Computed values

At the r2SCAN+rVV10 level, the polar Pca2₁ phase of ZrO2 with 12.5 cat.% Ti ((111) film with εxx = εyy = 0% in the film plane, one quasirandom Zr28Ti4O64 supercell, monodomain, index 1 for the long axis, index 3 for the polarization direction relative to fluorite) (remark: not checked against measurements) shows a clamped-film piezoelectric coefficient d33,f along the film normal of -4.82 pm/V.

At the DFT-PBEsol level, Nd-doped polar orthorhombic HfO2 (Pca2₁) with Nd on 6.25% of cation sites and charge-compensating vacancies on 1.56% of O sites ((111) film with εxx = εyy = +2% in the film plane, one quasirandom Hf30Nd2O63 supercell, monodomain, index 1 for the long axis, index 3 for the polarization direction relative to fluorite) (remark: not checked against measurements) shows a clamped-film piezoelectric coefficient d33,f along the film normal of -0.76 pm/V.

According to DFT-r2SCAN, wurtzite Al0.75Sc0.25N with zirconium substituted on 6.25% of cation sites and a compensating cation-vacancy concentration of 2.08% of cation sites ((0001) layer biaxially strained by 0%, one quasi-random Al32Sc12Zr3N48 structure, one polar domain) (remark: the same calculation in r2SCAN+rVV10 missed its lab check) has a clamped-film piezoelectric coefficient d33,f along the film normal of 12.07 pm/V.

At the r2SCAN+rVV10 level, Zn-doped polar orthorhombic ZrO2 (Pca2₁) with Zn on 3.12% of cation sites and charge-compensating vacancies on 1.56% of O sites ((001) film with εxx = εyy = -2% in the film plane, one quasirandom Zr31ZnO63 supercell, monodomain, index 1 for the long axis, index 3 for the polarization direction relative to fluorite) (remark: not checked against measurements; functionals disagree widely) shows a clamped-film piezoelectric coefficient d33,f along the film normal of -2.21 pm/V.

At the r2SCAN+rVV10 level, Al-doped polar orthorhombic Hf0.75Zr0.25O2 (Pca2₁) with Al on 12.5% of cation sites and charge-compensating vacancies on 3.12% of O sites (fully relaxed (zero stress), one Hf21Zr7Al4O62 SQS realization, single ferroelectric domain, Voigt axes 1 ∥ long lattice vector and 3 ∥ P counted from fluorite) (remark: not checked against measurements) shows a d33,f of a substrate-clamped film along the c axis of -6.86 pm/V.

According to r2SCAN+rVV10, polar orthorhombic (Pca21) ZrO2 with Gd on 6.25% of the cation sites and compensating vacancies on 1.56% of the O sites ((001) film at +1% biaxial strain, one quasi-random Zr30Gd2O63 cell, single domain, axis 1 the long one and 3 along the polarization as counted from fluorite) (remark: not checked against measurements) has a clamped-film piezoelectric coefficient d33,f along the film normal of -4.41 pm/V.

At the DFT (LDA) level, polar Pca2₁ ZrO2 with cation-site fractions of 6.25% La and 6.25% Ta ((001) film with εxx = εyy = +2% in the film plane, one quasirandom Zr28La2Ta2O64 supercell, monodomain, index 1 for the long axis, index 3 for the polarization direction relative to fluorite) (remark: not checked against measurements) shows a clamped-film piezoelectric coefficient d33,f along the film normal of -7.95 pm/V.

At the DFT-r2SCAN level, Sc-doped polar orthorhombic HfO2 (Pca2₁) with Sc on 6.25% of cation sites and charge-compensating vacancies on 1.56% of O sites ((001) film with εxx = εyy = -1% in the film plane, one quasirandom Hf30Sc2O63 supercell, monodomain, index 1 for the long axis, index 3 for the polarization direction relative to fluorite) (remark: not checked against measurements) shows a clamped-film piezoelectric coefficient d33,f along the film normal of -1.96 pm/V.

At the DFT (LDA) level, Al-doped polar orthorhombic HfO2 (Pca2₁) with Al on 12.5% of cation sites and charge-compensating vacancies on 3.12% of O sites ((111) film with εxx = εyy = -2% in the film plane, one quasirandom Hf28Al4O62 supercell, monodomain, index 1 for the long axis, index 3 for the polarization direction relative to fluorite) (remark: not checked against measurements; a more distorted form of the stress-free polar phase is lower) shows a clamped-film piezoelectric coefficient d33,f along the film normal of -3.14 pm/V.

According to DFT-PBEsol, the polar Pca2₁ phase of HfO2 with 6.25 cat.% Si ((111) film with εxx = εyy = 0% in the film plane, one quasirandom Hf30Si2O64 supercell, monodomain, index 1 for the long axis, index 3 for the polarization direction relative to fluorite) (remark: not checked against measurements) has a clamped-film piezoelectric coefficient d33,f along the film normal of -1.77 pm/V.

At the DFT-PBEsol level, the polar Pca2₁ phase of Hf0.5Zr0.5O2 with 12.5 cat.% Ce ((001) film with εxx = εyy = 0% in the film plane, one quasirandom Hf14Zr14Ce4O64 supercell, monodomain, index 1 for the long axis, index 3 for the polarization direction relative to fluorite) (remark: not checked against measurements) shows a clamped-film piezoelectric coefficient d33,f along the film normal of -4.15 pm/V.

At the DFT (LDA) level, Ba-doped polar orthorhombic HfO2 (Pca2₁) with Ba on 3.12% of cation sites and charge-compensating vacancies on 1.56% of O sites ((111) film with εxx = εyy = +2% in the film plane, one quasirandom Hf31BaO63 supercell, monodomain, index 1 for the long axis, index 3 for the polarization direction relative to fluorite) (remark: not checked against measurements) shows a clamped-film piezoelectric coefficient d33,f along the film normal of -0.92 pm/V.

At the DFT-PBEsol level, the polar Pca2₁ phase of ZrO2 with 6.25 cat.% Ti ((001) film with εxx = εyy = -2% in the film plane, one quasirandom Zr30Ti2O64 supercell, monodomain, index 1 for the long axis, index 3 for the polarization direction relative to fluorite) (remark: not checked against measurements) shows a clamped-film piezoelectric coefficient d33,f along the film normal of -2.35 pm/V.

At the DFT-HSE06 level, Sb-doped polar orthorhombic Hf0.5Zr0.5O2 (Pca2₁) with Sb on 18.8% of cation sites and charge-compensating vacancies on 4.69% of O sites (fully relaxed (zero stress), one Hf13Zr13Sb6O61 SQS realization, single ferroelectric domain, Voigt axes 1 ∥ long lattice vector and 3 ∥ P counted from fluorite) (remark: not checked against measurements) shows a d33,f of a substrate-clamped film along the c axis of -5.81 pm/V.

According to DFT-r2SCAN, polar orthorhombic Hf0.5Zr0.5O2 (space group Pca2₁) ((111) film with εxx = εyy = 0% in the film plane, one quasirandom Hf16Zr16O64 supercell, monodomain, index 1 for the long axis, index 3 for the polarization direction relative to fluorite) (remark: not checked against measurements) has a clamped-film piezoelectric coefficient d33,f along the film normal of -2.38 pm/V.

According to DFT (LDA), the polar Pca2₁ phase of HfO2 with 6.25 cat.% Ti ((001) film with εxx = εyy = +2% in the film plane, one quasirandom Hf30Ti2O64 supercell, monodomain, index 1 for the long axis, index 3 for the polarization direction relative to fluorite) (remark: not checked against measurements) has a clamped-film piezoelectric coefficient d33,f along the film normal of -6.89 pm/V.

According to DFT-r2SCAN, Zn-Hf co-doped wurtzite AlN with 8.33% Zn and 8.33% Hf on the cation sites ((0001) layer biaxially strained by 0%, one quasi-random Al40Zn4Hf4N48 structure, one polar domain) (remark: the same calculation in r2SCAN+rVV10 missed its lab check) has a clamped-film piezoelectric coefficient d33,f along the film normal of 5.25 pm/V.

According to DFT-r2SCAN, polar orthorhombic (Pca21) Hf0.5Zr0.5O2 with Al on 6.25% of the cation sites, Gd on 6.25% of the cation sites and compensating vacancies on 3.12% of the O sites (stress-free, one quasi-random Hf14Zr14Al2Gd2O62 cell, single domain, axis 1 the long one and 3 along the polarization as counted from fluorite) (remark: not checked against measurements; functionals disagree widely) has a d33,f of a substrate-clamped film along the c axis of -5.56 pm/V.

At the r2SCAN+rVV10 level, lanthanum-doped wurtzite GaN (16.7% of cation sites) ((0001) layer biaxially strained by 0%, one quasi-random Ga40La8N48 structure, one polar domain) (remark: this method missed its lab check) shows a clamped-film piezoelectric coefficient d33,f along the film normal of 3.17 pm/V.

At the r2SCAN+rVV10 level, gallium-doped wurtzite Al0.75Sc0.25N (8.33% of cation sites) ((0001) layer biaxially strained by +1%, one quasi-random Al32Sc12Ga4N48 structure, one polar domain) (remark: this method missed its lab check) shows a clamped-film piezoelectric coefficient d33,f along the film normal of 10.50 pm/V.

At the DFT (LDA) level, wurtzite Al0.75Sc0.25N with La on 16.7% of the cation sites ((0001) film at +3% biaxial strain, one quasi-random Al28Sc12La8N48 cell, single domain) (remark: the same calculation in r2SCAN+rVV10 missed its lab check) shows a clamped-film piezoelectric coefficient d33,f along the film normal of 20.81 pm/V.

According to DFT-PBEsol, Y-doped polar orthorhombic HfO2 (Pca2₁) with Y on 6.25% of cation sites and charge-compensating vacancies on 1.56% of O sites ((111) film with εxx = εyy = -3% in the film plane, one quasirandom Hf30Y2O63 supercell, monodomain, index 1 for the long axis, index 3 for the polarization direction relative to fluorite) (remark: not checked against measurements) has a clamped-film piezoelectric coefficient d33,f along the film normal of -3.78 pm/V.

At the r2SCAN+rVV10 level, indium-doped wurtzite AlN (16.7% of cation sites) ((0001) layer biaxially strained by -1%, one quasi-random Al40In8N48 structure, one polar domain) (remark: this method missed its lab check) shows a clamped-film piezoelectric coefficient d33,f along the film normal of 3.12 pm/V.

According to DFT-r2SCAN, Mg-Zr co-doped wurtzite GaN with 8.33% Mg and 8.33% Zr on the cation sites ((0001) layer biaxially strained by -2%, one quasi-random Ga40Mg4Zr4N48 structure, one polar domain) (remark: the same calculation in r2SCAN+rVV10 missed its lab check) has a clamped-film piezoelectric coefficient d33,f along the film normal of 2.38 pm/V.